First-principles data

According to DFT (PBEsol), the (001) face of MnFe2 [No. 69] (11.9 Å slab) has a density of electronic states g(E) within roughly 0.2 eV on either side of the Fermi level of 1.250 states/eV per atom, a spin polarisation in the vicinity of the Fermi level of 32.88 % and a maximum atom-resolved spin moment of 2.204 μB.

At the PET-MAD-S 1.6 (machine-learned potential) level, the (100) face of Ir2Pt [No. 139] (9.6 Å slab) shows a specific surface energy of 2.62 J m-2.

According to PET-OMat-S (machine-learned potential), tin on the bismuth site (6-fold site) in pilsenite (Bi4Te3) [No. 166] (1/16 substitution) has a substitution energy of -0.30 eV.

According to DFT (r2SCAN), the (010) face of Ba2Si [No. 62] (7.9 Å slab) has a specific surface energy of 0.53 J m-2.

At the DFT (r2SCAN) level, the (110) face of Ge3C2 [No. 44] (11.4 Å slab) shows a specific surface energy of 1.71 J m-2.

At the DFT-LDA level, a thin film exposing the (100) face of Zr3Ga3Al (~10 Å thick, indexed on the ordered crystal's axes, outermost Al replaced by In) shows an E_vac − E_F of 4.11 eV.

According to TM, niobium on the titanium site in TiWSi [No. 62] (1/8 substitution) has a density of electronic states g(E) within roughly 0.4 eV on either side of the Fermi level of 0.490 states/eV per atom.

At the DFT-LDA level, a thin film exposing the (001) face of Rh3Ni4 (~12 Å slab cut parallel to {100} of the cubic parent structure, with Ir occupying the outermost Rh sites) shows a density of electronic states g(E) within roughly 0.2 eV on either side of the Fermi level of 1.901 states/eV per atom, a spin polarisation in the vicinity of the Fermi level of -14.72 % and a maximum atom-resolved spin moment of 0.472 μB.